Calculated properties

formula  case  method  remark  result
gaseous Si(allyl)Me3  name: (allyl)trimethylsilane  PBE0-D3(BJ)//ωB97X-D3(BJ)  not checked against measurements  vertical ionization energy 8.70 eV; adiabatic ionization energy 8.03 eV
Ta-doped 2H-MoSe2 monolayer (free-standing) with Ta replacing Mo and a neighbouring adsorbed H atom  -  dielectric-dependent range-separated hybrid r²SCAN  the same atoms are lower as another defect; such values missed their lab check  transition level above valence band (+1/0) -0.04 eV; transition level below conduction band (+1/0) 2.47 eV; transition level relative to the vacuum level (+1/0) -6.02 eV; transition level above valence band (0/-1) 2.09 eV; transition level below conduction band (0/-1) 0.35 eV; transition level relative to the vacuum level (0/-1) -3.90 eV